DFT results

ZrTi2C (Pmmn)
functional: DFT (r2SCAN)
net moment: 0.0 μB per atom

SnSr₃OS₄ (Pa-3)
functional: DFT (r2SCAN)
net moment: 0.0 μB per atom

PtSi₂O₆ (P4₂/mnm)
functional: DFT (r2SCAN)
net moment: 0.0 μB per atom

lutetium vanadium germanide LuVGe (I4/mmm)
functional: DFT-PBEsol
remark: the magnetic order is undecided
net moment: 0.1 μB per atom

indium oxide In₃O₄ (C2/c)
functional: DFT (r2SCAN)
net moment: 0.0 μB per atom

NaAlTe2 (I-42d)
functional: r2SCAN+rVV10
net moment: 0.0 μB per atom

SbSeI (Pnma)
functional: r2SCAN+rVV10
net moment: 0.0 μB per atom

hcp FeH
functional: DFT (r2SCAN)
net moment: 1.3 μB per atom
measured: FeH (ε' (double hcp), P63/mmc): saturation moment per atom 1.1 μB (0 K, approximate, x about 1)

copper nickel platinum oxide CuNi₂PtO₅ (P2/m)
functional: r2SCAN+U
net moment: 0.0 μB per atom

indium osmium oxide InOsO₄ (P2₁/c)
functional: DFT (r2SCAN)
net moment: 0.0 μB per atom

thallium indium tantalum sulfide Tl₂InTaS₅ (I4/m)
functional: DFT (r2SCAN)
net moment: 0.0 μB per atom

MoSeF₇ (P2₁)
functional: r2SCAN+U+rVV10
net moment: 0.0 μB per atom

YFe2BeSi (I4mm)
functional: DFT (r2SCAN)
net moment: 0.0 μB per atom

zinc aluminum silicide ZnAl₂Si₂ (P4₂/nmc)
functional: DFT (r2SCAN)
net moment: 0.0 μB per atom

aluminum chromium titanium nitride AlCr₂TiN₄ (P3m1)
functional: DFT (r2SCAN)
remark: the magnetic order is undecided
net moment: 0.1 μB per atom

PtAg₃SbTe₄ (P-3m1)
functional: r2SCAN+rVV10
net moment: 0.0 μB per atom

gallium germanide Ga₇Ge₂ (Cmce)
functional: DFT (r2SCAN)
net moment: 0.0 μB per atom

copper mercury ruthenium selenide Cu₂HgRuSe₄ (P2₁/m)
functional: r2SCAN+rVV10
remark: the magnetic order is undecided
net moment: 0.0 μB per atom

barium molybdenum technetium oxide Ba₅Mo₃Tc₂O₁₅ (R-3m)
functional: DFT (r2SCAN)
net moment: 0.0 μB per atom

intermetallic Hf₈CoPd₉Sn₈ (F-43m)
functional: DFT (r2SCAN)
remark: the magnetic order is undecided
net moment: 0.0 μB per atom

Na2MgF4 (I4/mmm)
functional: r2SCAN+rVV10
net moment: 0.0 μB per atom

LaCuO3 (C2/m)
functional: r2SCAN+U
net moment: 0.0 μB per atom

PdRuO2 (P21/m)
functional: DFT (r2SCAN)
net moment: 0.0 μB per atom

strontium yttrium hafnium nitride SrY₃HfN₅ (P4/nmm)
functional: DFT (r2SCAN)
net moment: 0.0 μB per atom

copper magnesium manganese oxide Cu₂MgMn₃O₈ (P4₃32)
functional: r2SCAN+rVV10
net moment: 0.6 μB per atom
measured: CuMg0.5Mn1.5O4 (alloy, spinel, Fd-3m): saturation moment per atom 0.489 μB (4.2 K, treated at 900 C in O2, cooled very slowly)

Mg3O2S (Immm)
functional: r2SCAN+rVV10
net moment: 0.0 μB per atom

HfSn3O5 (I4mm)
functional: r2SCAN+rVV10
net moment: 0.0 μB per atom

molybdenum oxide Mo₂O₅ (C2/c)
functional: hybrid DFT (HSE06)
net moment: 0.0 μB per atom

ruthenium indium antimonide Ru₂InSb₅ (Pmn2₁)
functional: r2SCAN+rVV10
remark: the magnetic order is undecided
net moment: 0.1 μB per atom

TiAlScSrO₆ (P2₁/c)
functional: DFT (r2SCAN)
net moment: 0.0 μB per atom

CuTiO2 (Cmcm)
functional: r2SCAN+U
net moment: 0.0 μB per atom

lanthanum boride La₃B₂ (Cmmm)
functional: DFT (r2SCAN)
net moment: 0.0 μB per atom